formula	space group	theory	result
TiNi2Li3O6	C2/m	r²SCAN+U	Ti–O nearest-neighbor distance 1.96 angstrom; Ni–O nearest-neighbor distance 1.97 angstrom; Li–O nearest-neighbor distance 2.09 angstrom
MnNiSe4	P2/m	r²SCAN+rVV10	Ni–Se nearest-neighbor distance 2.39 angstrom; Mn–Se nearest-neighbor distance 2.46 angstrom
TbCoGe	Pnma	r2SCAN meta-GGA	Co–Ge nearest-neighbor distance 2.49 angstrom; Tb–Co nearest-neighbor distance 2.86 angstrom
Pt2Ni2ZrHf2As4	Pm	r2SCAN meta-GGA	Ni–As nearest-neighbor distance 2.35 angstrom; Pt–As nearest-neighbor distance 2.46 angstrom; Hf–As nearest-neighbor distance 2.61 angstrom; Zr–As nearest-neighbor distance 2.72 angstrom; Hf–Ni nearest-neighbor distance 2.74 angstrom
BaAgZn	P-6m2	r2SCAN meta-GGA	Ag–Zn nearest-neighbor distance 2.71 angstrom; Ba–Ag nearest-neighbor distance 3.54 angstrom
MnEuOSe	Cmc2_1	r2SCAN meta-GGA	Mn–O nearest-neighbor distance 1.96 angstrom; Eu–O nearest-neighbor distance 2.41 angstrom; Mn–Se nearest-neighbor distance 2.58 angstrom
C8H7CuO2S	Pc	r²SCAN+rVV10	H–C nearest-neighbor distance 1.08 angstrom; C–O nearest-neighbor distance 1.22 angstrom; closest C–C contact distance 1.38 angstrom; C–S nearest-neighbor distance 1.78 angstrom; Cu–S nearest-neighbor distance 2.21 angstrom
Li3InBr6	C2/c	r²SCAN+rVV10	In–Br nearest-neighbor distance 2.67 angstrom; Li–Br nearest-neighbor distance 2.67 angstrom
Sc5NiPt4	P4/mmm	r2SCAN meta-GGA	Sc–Ni nearest-neighbor distance 2.77 angstrom; Sc–Pt nearest-neighbor distance 2.83 angstrom
Au5Li5Ge2	R-3m	r2SCAN meta-GGA	Au–Ge nearest-neighbor distance 2.53 angstrom; Li–Au nearest-neighbor distance 2.65 angstrom
GaInAu3Ag	P2_1/m	r2SCAN meta-GGA	Au–Ga nearest-neighbor distance 2.62 angstrom; Au–In nearest-neighbor distance 2.82 angstrom; Ag–Ga nearest-neighbor distance 2.83 angstrom
Pd3Se2	C2/c	r2SCAN meta-GGA	Pd–Se nearest-neighbor distance 2.45 angstrom
FeTiHf	Imma	r2SCAN meta-GGA	Ti–Fe nearest-neighbor distance 2.57 angstrom; Hf–Fe nearest-neighbor distance 2.89 angstrom
GaAuTi6	Pm-3	r2SCAN meta-GGA	closest Ti–Ti contact distance 2.52 angstrom; Ti–Au nearest-neighbor distance 2.83 angstrom; Ti–Ga nearest-neighbor distance 2.84 angstrom
TaPaMn2O8	Imm2	r²SCAN+U	Mn–O nearest-neighbor distance 1.82 angstrom; Ta–O nearest-neighbor distance 2.02 angstrom; Pa–O nearest-neighbor distance 2.12 angstrom
Co2LaSrSi2	P4mm	r2SCAN meta-GGA	Co–Si nearest-neighbor distance 2.25 angstrom; La–Si nearest-neighbor distance 3.07 angstrom; Sr–Si nearest-neighbor distance 3.17 angstrom
Ag3KSe2	C2/m	r2SCAN meta-GGA	Ag–Se nearest-neighbor distance 2.60 angstrom; K–Se nearest-neighbor distance 3.37 angstrom
HfK2Te3O12	R-3m	r2SCAN meta-GGA	Te–O nearest-neighbor distance 1.87 angstrom; Hf–O nearest-neighbor distance 2.05 angstrom; K–O nearest-neighbor distance 3.10 angstrom
ordered Sr1.5Ca3.5Zn2	C2/m	r2SCAN meta-GGA	Ca–Zn nearest-neighbor distance 3.06 angstrom; Sr–Zn nearest-neighbor distance 3.28 angstrom
ZrRu5Ga4	P4/mmm	r2SCAN meta-GGA	Ru–Ga nearest-neighbor distance 2.62 angstrom; Zr–Ru nearest-neighbor distance 2.74 angstrom
CoNiMg14O16	Pmmm	r²SCAN+U	Mg–O nearest-neighbor distance 2.08 angstrom; Ni–O nearest-neighbor distance 2.09 angstrom; Co–O nearest-neighbor distance 2.10 angstrom
Cu3Sc2Se6O18	P2_1/c	r²SCAN+U	Se–O nearest-neighbor distance 1.67 angstrom; Cu–O nearest-neighbor distance 1.92 angstrom; Sc–O nearest-neighbor distance 2.05 angstrom
AmNp2O6	P-3m1	r²SCAN+U	Np–O nearest-neighbor distance 2.32 angstrom; Am–O nearest-neighbor distance 2.34 angstrom
PuGdCl6	C2	r²SCAN+rVV10	Gd–Cl nearest-neighbor distance 2.67 angstrom; Pu–Cl nearest-neighbor distance 2.72 angstrom